First-principles data

When In4AsSb3 (Amm2, #38) is calculated with LDA, the formation energy is -0.1 eV/atom.
We ran PBEsol on Ti2N2O (Cmc21, #36) and found that its elastic Debye temperature is 415.5 K.
When AlB2-type ThAl2 is calculated with r²SCAN, the lattice constant a is 4.403 Å and the lattice constant c is 4.190 Å. In the lab, it shows a = 4.393, c = 4.164 Å (AlB2 type, X-ray powder diffraction).
We ran LDA (VWN) on the (111) surface of CoPd3 (Pm-3m) (6.7 Å film) and found that its magnetic moment is 0.8 μB/atom.
When Mg2Cd2HgSSe4 (Pm, #6) is calculated with PET-OMAD-S (machine-learned potential), the volume is 27 Å³/atom.
We ran PBE+D3(BJ) on an In substitutional on Ga (In_Ga) in 2H beta-GaSe (1 in 16) and found that its lattice constant a is 3.786 Å, its lattice constant c is 16.10 Å, its mean distance from the doped site to its 4 nearest neighbours is 2.611 Å and its change in volume per atom is 1.214 %.
We ran r²SCAN on the (001) Li4RhH4 surface (I4/m, #87) (6.1 Å film) and found that its calculated band gap is 0.0 eV.
When the (11-20) GaAl3N4 surface (P3m1, #156) (7.8 Å film) is calculated with PBE+D4, the electron affinity is 3.2 eV.
We ran SCAN on an atomically thin sheet of Janus SnSSe (4 layers) (remark: doubtful) and found that its electron affinity is 6.0 eV.
When a N substitutional on O (N_O) (2-fold site) in K2Pb2Si2O7 (P-3, #147) (1 in 14) is calculated with PBE+D3(BJ) (remark: doubtful), the net spin moment of the cell is 1 μB and the largest spin moment on one atom is 0.740 μB.
When the (100) RuCoNiCu surface (I-4m2, #119) (3.6 Å film) is calculated with PBE (remark: doubtful: it includes the strain energy of another functional's geometry), the surface energy is 2.1 J/m2.
We ran PBE on the (010) Bi2Sb2Se3Te3 surface (Cm, #8) (4.2 Å film) and found that its calculated smallest direct gap is 1.605 eV.
We ran HSEsol on KRbSn2O3 (R-3m, #166) and found that its calculated band gap is 1.9 eV.
When the (11-20) surface of Fe2Ni2AsP (R-3m) (5.6 Å film) is calculated with PBEsol, the mean distance to the nearest neighbour is 2.205 Å, the distance between the film's outermost nuclei is 4.243 Å and the shortest distance between two atoms is 2.168 Å.
When HfZrTiGeO8 (P2, #3) is calculated with r²SCAN (remark: doubtful: it includes the strain energy of another functional's geometry), the formation energy is -3.1 eV/atom.
When a (10-10)-oriented film of NiAs (about 9 Å thick, with P for the outermost As) is calculated with PBEsol, the mean distance to the nearest neighbour is 2.338 Å, the height between the outermost atoms is 7.662 Å and the distance from a replaced site to the nearest atom of the rest of the film is 2.301 Å.
We ran PBE on the (110) IrCuAl2 surface (Cmme, #67) (10.8 Å film) and found that its mean distance to the nearest neighbour is 2.529 Å, its distance between the film's outermost nuclei is 9.014 Å and its shortest distance between two atoms is 2.465 Å.
We ran HSE06 on Zn2InAl3O8 (Cm) and found that its calculated widest gap near the Fermi level is 3.860 eV and its calculated gap between filled and empty levels is 3.860 eV.
When a neutral O vacancy (next to 1 W) in WMoO6 (P4mm) (32-atom cell) is calculated with HSE06 (remark: doubtful: the moment doesn't fit the electron count, so bands are partly filled on this k-mesh), the calculated widest gap near the Fermi level is 0.855 eV, the calculated gap between filled and empty levels is 0.000 eV, the net spin moment of the cell is 1.496 μB and the largest spin moment on one atom is 0.230 μB.
When the (001) Cu5Al surface (P2/m, #10) (12.6 Å film) is calculated with MACE-MPA-0 (machine-learned potential), the surface energy is 1.3 J/m2.
When InGa3AlAs5 (Cm, #8) is calculated with PBE, the shortest distance between two atoms is 2.480 Å.
We ran r²SCAN on the (100) surface of Cd4ZnTe5 (Imm2) (9.2 Å film) (remark: doubtful: it includes the strain energy of another functional's geometry) and found that its surface energy is 0.3 J/m2.
When Na2TaNbO6 (R3) is calculated with PBE, the electron effective mass is 3.08 m_e.
We ran PET-OMat-S (machine-learned potential) on a Hf substitutional on Y (Hf_Y) in M'-YTaO4 (P2/c, #13) (1 in 4) (remark: doubtful: it relaxed to a cell whose proportions differ from the given one's by over 8%) and found that its substitution energy is 1.5 eV.